DFT results

Compound  Space group  Case  Method  Result
InNi3H  Pm-3m  element: H  DFT (r2SCAN)  average hydrogen binding energy E_b 0.55 eV/atom; volume expansion on H insertion, relative to the empty host 2.5 %; ΔE vs. competing phases (all H extracted) 71 meV per atom; absolute value of the relative volume change upon uptake of its hydrogen 2.5 %; average binding energy per H atom 0.55 eV
Rh10Mg2H3  P-3m1  element: H  DFT (r2SCAN)  average hydrogen binding energy E_b 0.17 eV/atom; volume expansion on H insertion, relative to the empty host 4.8 %; ΔE vs. competing phases (all H extracted) 12 meV per atom; absolute value of the relative volume change upon uptake of its hydrogen 4.8 %; average binding energy per H atom 0.17 eV
IrNiCeH2  P6_3/mmc  -  DFT (r2SCAN)  average hydrogen binding energy E_b 0.51 eV/atom; volume expansion on H insertion, relative to the empty host 10.7 %; ΔE vs. competing phases (all H extracted) 109 meV per atom; energy above the convex hull with all hydrogen removed 109 meV per atom; average binding energy per H atom 0.51 eV
Au2Ba3H8  I4/mmm  element: H  DFT (r2SCAN)  average hydrogen binding energy E_b 0.32 eV/atom; volume expansion on H insertion, relative to the empty host 2.4 %; ΔE vs. competing phases (all H extracted) 22 meV per atom; average binding energy per H atom 0.32 eV; energy above the convex hull with all hydrogen removed 22 meV per atom